Computed values

[r²SCAN+rVV10] methylated a-SiO2 representing SiOCH, with surface densities of 2.8 nm⁻² for Si-CH3 and 1.4 nm⁻² for OH, reaction O-H* + HfCp(OMe)3 → O-Hf(C5H5)(OMe)2* + MeOH (HfCp(OMe)3 = (cyclopentadienyl)trimethoxohafnium), 1.45 nm² surface unit cell (remark: one patch of a glass that a learned potential made; the slab may have a lower form): length of the new Hf-O bond in the product = 1.97 Å
[r²SCAN+rVV10] amorphous Al2O3 with 7.2 OH per 100 Å² of surface, reaction O-H* + Hf(MeCp)2Me2 → O-Hf(MeCp)Me2* + MeCpH (Hf(MeCp)2Me2 = dimethylbis(methylcyclopentadienyl)hafnium), 2.22 nm² surface unit cell (remark: one patch of a glass that a learned potential made; the slab has a lower form): length of the new Hf-O bond in the product = 1.88 Å